Task: estimate the r2SCAN+rVV10 result for Sc$_2$Br$_3$ (space group C2/m).
Answer: volume 27.8 Å³/atom

Q: What does DFT-r2SCAN give for the (01-12) facet of Rh$_3$La$_5$Se$_2$ (space group R-3m)?
A: The surface energy is 0.82 J/m2.

Q: What does r2SCAN+U give for MoSr$_2$O$_4$ (space group P2$_1$/c)?
A: The volume is 14.4 Å³/atom.

Q: What does DFT-r2SCAN give for YSr$_4$CsAs$_4$ (space group P2$_1$/c)?
A: The energy of formation is -1.23 eV/atom.

Task: estimate the DFT-r2SCAN result for Pd6Si (space group Cmcm).
Answer: density 10.71 g/cm³, energy above competing phases 44 meV/atom, cohesive energy 4.49 eV/atom and states at Fermi level 0.45 per eV per atom

Task: estimate the the learned potential PET-OMATPES (at r2SCAN's structures) result for Hg$_2$La (space group P6/mmm).
Answer: formation energy by a learned potential -0.589 eV per atom, height above the mixture of other formulas by a learned potential -42 meV per atom and pressure by a learned potential at DFT's cell 0.2 GPa

Q: What does DFT-r2SCAN give for MgBe2N2 (space group P-4m2)?
A: The net moment is 0.00 μB/atom.

Q: What does DFT-r2SCAN give for VHf$_2$N$_4$ (space group R3m) (remark: the magnetic order is undecided)?
A: The net moment is 0.14 μB/atom.

Task: estimate the DFT-r2SCAN result for RhMg$_2$As (space group P6$_3$/mmc).
Answer: net moment 0.00 μB/atom

In the lab, As2Te3 (monoclinic, C2/m) shows a band gap of 1.0 eV (0 K).
Q: What does G0W0 with spin-orbit coupling give for diarsenic tritelluride (space group P6$_3$)?
A: The calculated band gap is 1.36 eV.

Task: estimate the DFT-r2SCAN result for LuMoO3 (space group P21/c).
Answer: net moment 0.00 μB/atom

Task: estimate the DFT-PBEsol result for the (001) facet of Cu2Sb-type manganese aluminum germanide (space group P4/nmm).
Answer: surface energy 1.47 J/m2

Task: estimate the DFT-HSE06 result for olivine-type lithium cobalt(II) phosphate (element: Li).
Answer: mean binding energy of the Li 4.41 eV, mean voltage for removing all the Li 4.41 V, swelling with the Li, against the emptied crystal 4.6 %, energy above rivals with all the Li removed 69 meV per atom and calculated band gap with all the Li removed 3.01 eV

Q: What does r2SCAN+rVV10 give for Mn$_2$Be$_2$Zn$_9$As$_2$Te$_{10}$ (space group P-4m2)?
A: The density is 5.58 g/cm³, the energy above competing phases is 30 meV/atom and the cohesive energy is 2.91 eV/atom.

Q: What does r2SCAN+rVV10 give for OsTh$_2$H$_3$O$_2$ (space group Immm)?
A: The bulk modulus is 159 GPa.

Q: What does DFT-r2SCAN give for AgCs$_3$I$_2$ (space group Cmcm)?
A: The net moment is 0.00 μB/atom.